{"formula": "β-Li₃TaO₄", "case": "P_O center (site 4 of 4), 1 in 16", "xc": "DFT-PBEsol", "lattice parameter along the a axis [Å]": 8.931, "b [Å]": 8.686, "unit cell dimension c [Å]": 9.314, "average nearest-neighbor distance at the 6-coordinate dopant site [Å]": 2.392, "ΔV/V (per-atom volumes) [%]": 8.016}
{"formula": "Mo2RuAl5", "sg": "P4/mmm", "case": "Ag substituting for Ru, 1 in 4", "xc": "DFT-PBEsol", "lattice parameter along the a axis [Å]": 3.803, "unit cell dimension c [Å]": 8.193, "average nearest-neighbor distance at the 12-coordinate dopant site [Å]": 2.764, "ΔV/V (per-atom volumes) [%]": 0.949}
{"formula": "MgGeAs₂", "sg": "I-42d, tetragonal", "case": "Pt_Mg center, 1 in 8", "xc": "DFT-r2SCAN", "lattice parameter along the a axis [Å]": 6.004, "unit cell dimension c [Å]": 10.79, "average nearest-neighbor distance at the 4-coordinate dopant site [Å]": 2.447, "ΔV/V (per-atom volumes) [%]": -1.404}
{"formula": "CsCaI₃", "sg": "Cmcm, orthorhombic", "case": "Br_I center (5-fold site), 1 in 18", "xc": "DFT-HSE06", "lattice parameter along the a axis [Å]": 4.663, "b [Å]": 16.07, "unit cell dimension c [Å]": 12.05, "average nearest-neighbor distance at the 2-coordinate dopant site [Å]": 2.946, "ΔV/V (per-atom volumes) [%]": -0.952}
{"formula": "CrRh₄CuGa₂", "sg": "P4/mmm, tetragonal", "xc": "DFT-PBEsol", "lattice parameter along the a axis [Å]": 4.176, "unit cell dimension c [Å]": 5.996}
{"formula": "Mo₂Ir₃Co₃", "sg": "P-6m2, hexagonal", "case": "Cu_Co center, 1 in 9", "xc": "DFT-r2SCAN", "lattice parameter along the a axis [Å]": 5.380, "unit cell dimension c [Å]": 4.252, "average nearest-neighbor distance at the 12-coordinate dopant site [Å]": 2.674, "ΔV/V (per-atom volumes) [%]": 0.483}
{"formula": "FeSi-type RuSi", "sg": "P213", "case": "Mo substituting for Si, 1 in 16", "xc": "DFT-r2SCAN", "lattice parameter along the a axis [Å]": 4.718, "average nearest-neighbor distance at the 13-coordinate dopant site [Å]": 2.716, "ΔV/V (per-atom volumes) [%]": 0.817}
{"formula": "niggliite (PtSn)", "case": "Au_Sn center, 1 in 16", "xc": "DFT-PBEsol", "lattice parameter along the a axis [Å]": 4.112, "unit cell dimension c [Å]": 5.448, "average nearest-neighbor distance at the 6-coordinate dopant site [Å]": 2.763, "ΔV/V (per-atom volumes) [%]": -0.403}
{"formula": "Hf₂TaSe₆", "sg": "R-3, rhombohedral", "xc": "r2SCAN+D3(BJ)", "lattice parameter along the a axis [Å]": 6.324, "unit cell dimension c [Å]": 18.66, "crystallographic density Dx [g/cm3]": 7.797, "average nearest-neighbor distance [Å]": 2.617, "mean layer spacing [Å]": 6.220}
{"formula": "HfZr2TiN4", "sg": "P3m1", "case": "Ru substituting for Zr (site 2 of 2), 1 in 8", "xc": "DFT-r2SCAN", "lattice parameter along the a axis [Å]": 3.119, "unit cell dimension c [Å]": 10.79, "ΔV/V (per-atom volumes) [%]": -0.355}
{"formula": "Nb₅Ga₂Sb", "sg": "I4/mcm, tetragonal", "xc": "DFT-r2SCAN", "lattice parameter along the a axis [Å]": 6.801, "unit cell dimension c [Å]": 12.21}
{"formula": "Ti3W3Al2", "sg": "R32", "case": "Ta substituting for W, 1 in 12", "xc": "DFT-r2SCAN", "lattice parameter along the a axis [Å]": 7.147, "unit cell dimension c [Å]": 8.606, "average nearest-neighbor distance at the 14-coordinate dopant site [Å]": 2.928, "ΔV/V (per-atom volumes) [%]": 0.632}
{"formula": "FrHO", "sg": "Cmc2₁, orthorhombic", "case": "S_O center, 12.5% S", "xc": "DFT-HSE06", "lattice parameter along the a axis [Å]": 4.614, "b [Å]": 12.11, "unit cell dimension c [Å]": 4.778, "avg. dopant–NN distance [Å]": 2.192, "ΔV/V (per-atom volumes) [%]": 5.876}
{"formula": "Bi2Fe4O9", "sg": "Pbam", "case": "Cl substituting for O (site 1 of 4), 1 in 18", "xc": "DFT-r2SCAN", "remark": "not the ground state", "lattice parameter along the a axis [Å]": 8.145, "b [Å]": 8.548, "unit cell dimension c [Å]": 6.114, "average nearest-neighbor distance at the 2-coordinate dopant site [Å]": 2.320, "ΔV/V (per-atom volumes) [%]": 3.403}
{"formula": "wurtzite-derived Mg₂PN₃", "case": "Ti_Mg center, 1 in 12", "xc": "DFT-HSE06", "lattice parameter along the a axis [Å]": 9.745, "b [Å]": 5.664, "unit cell dimension c [Å]": 4.701, "average nearest-neighbor distance at the 4-coordinate dopant site [Å]": 2.164, "ΔV/V (per-atom volumes) [%]": 0.614}
{"formula": "cadmoselite (CdSe)", "case": "Be_Cd center, 12.5% Be", "xc": "DFT-HSE06", "lattice parameter along the a axis [Å]": 4.250, "unit cell dimension c [Å]": 6.961, "average nearest-neighbor distance at the 4-coordinate dopant site [Å]": 2.317, "ΔV/V (per-atom volumes) [%]": -6.194}
{"formula": "CrB-type NiB", "case": "C_B center, 25% C", "xc": "DFT-r2SCAN", "lattice parameter along the a axis [Å]": 3.101, "b [Å]": 7.173, "unit cell dimension c [Å]": 2.860, "average nearest-neighbor distance at the 2-coordinate dopant site [Å]": 1.580, "ΔV/V (per-atom volumes) [%]": 0.664}
{"formula": "CaLa₂SbN", "sg": "P4/mmm, tetragonal", "xc": "DFT-r2SCAN", "lattice parameter along the a axis [Å]": 5.065, "unit cell dimension c [Å]": 4.913}
{"formula": "Rb2PdSSe", "sg": "Cm", "xc": "DFT-r2SCAN", "lattice parameter along the a axis [Å]": 13.48, "b [Å]": 10.01, "unit cell dimension c [Å]": 8.398, "crystallographic density Dx [g/cm3]": 4.593, "average nearest-neighbor distance [Å]": 2.821, "β angle of the conventional unit cell [degrees]": 97.58}
{"formula": "ScSnTe", "sg": "P4/nmm, tetragonal", "case": "In_Sc center, 1 in 8", "xc": "DFT-r2SCAN", "lattice parameter along the a axis [Å]": 4.133, "unit cell dimension c [Å]": 9.060, "average nearest-neighbor distance at the 9-coordinate dopant site [Å]": 3.245, "ΔV/V (per-atom volumes) [%]": 2.038}
{"formula": "ZnSnO₃", "sg": "Pnc2, orthorhombic", "xc": "DFT-r2SCAN", "lattice parameter along the a axis [Å]": 5.402, "b [Å]": 7.778, "unit cell dimension c [Å]": 5.247}
{"formula": "NbWS₂Se₂", "sg": "Cm, monoclinic", "case": "P_S center (site 3 of 4), 1 in 8", "xc": "r2SCAN+D3(BJ)", "lattice parameter along the a axis [Å]": 25.81, "b [Å]": 3.329, "unit cell dimension c [Å]": 5.761, "average nearest-neighbor distance at the 3-coordinate dopant site [Å]": 2.405, "ΔV/V (per-atom volumes) [%]": 0.363}
{"formula": "Cu₂HfBr₆", "sg": "R-3, rhombohedral", "xc": "r2SCAN+D3(BJ)", "lattice parameter along the a axis [Å]": 6.678, "unit cell dimension c [Å]": 18.45}
{"formula": "Sc2Ir5P2", "sg": "P4/mmm", "case": "Au substituting for Ir (14-fold site), 1 in 20", "xc": "DFT-r2SCAN", "lattice parameter along the a axis [Å]": 4.020, "unit cell dimension c [Å]": 8.427, "average nearest-neighbor distance at the 14-coordinate dopant site [Å]": 2.908, "ΔV/V (per-atom volumes) [%]": 0.660}
{"formula": "Hg4Zn2Se3Te3", "sg": "Pm", "case": "S substituting for Se (site 1 of 3), 1 in 6", "xc": "DFT-r2SCAN", "lattice parameter along the a axis [Å]": 7.587, "b [Å]": 4.367, "unit cell dimension c [Å]": 10.76, "average nearest-neighbor distance at the 4-coordinate dopant site [Å]": 2.531, "ΔV/V (per-atom volumes) [%]": -0.999}
{"formula": "CuAuSn", "sg": "I4/mmm, tetragonal", "xc": "DFT-r2SCAN", "lattice parameter along the a axis [Å]": 4.121, "unit cell dimension c [Å]": 12.78}
{"formula": "In₃Te₄", "sg": "R-3m, rhombohedral", "case": "Sr_In center (site 1 of 2), 1 in 12", "xc": "rVV10", "lattice parameter along the a axis [Å]": 4.422, "unit cell dimension c [Å]": 40.68, "average nearest-neighbor distance at the 6-coordinate dopant site [Å]": 3.273, "ΔV/V (per-atom volumes) [%]": 1.395}
{"formula": "fluorite-type CoSi2", "sg": "Fm-3m", "case": "Ga substituting for Co, 1 in 8", "xc": "DFT-r2SCAN", "lattice parameter along the a axis [Å]": 5.372, "average nearest-neighbor distance at the 8-coordinate dopant site [Å]": 2.492, "ΔV/V (per-atom volumes) [%]": 3.260}
{"formula": "CdZn6S7", "sg": "R3m", "case": "B substituting for Zn (site 2 of 6), 1 in 18", "xc": "DFT-r2SCAN", "lattice parameter along the a axis [Å]": 3.841, "unit cell dimension c [Å]": 65.80, "average nearest-neighbor distance at the 4-coordinate dopant site [Å]": 1.983, "ΔV/V (per-atom volumes) [%]": -1.564}
{"formula": "Rb7Au5O2", "sg": "Immm", "case": "F substituting for O, 1 in 4", "xc": "DFT-PBEsol", "remark": "doubtful: the cells may differ in a second way, such as a distortion that only some of them made, so their differences needn't come from the stated change", "lattice parameter along the a axis [Å]": 5.561, "b [Å]": 9.416, "unit cell dimension c [Å]": 16.44, "ΔV/V (per-atom volumes) [%]": -0.529}
{"formula": "K2BaThS4", "sg": "P2/m", "xc": "DFT-r2SCAN", "lattice parameter along the a axis [Å]": 7.700, "b [Å]": 4.341, "unit cell dimension c [Å]": 7.735}
{"formula": "Ba₂Se₃S", "sg": "P1, triclinic", "xc": "DFT-HSE06", "lattice parameter along the a axis [Å]": 4.933, "b [Å]": 5.387, "unit cell dimension c [Å]": 8.584}